Calculated properties

formula	symmetry	functional	remark	energy of mixing from Zr3CN and Zr3CP in the R3c structure [meV/atom]
Zr6C2PN	R3	DFT (PBEsol)	doubtful: it includes the strain energy of another functional's geometry	12.90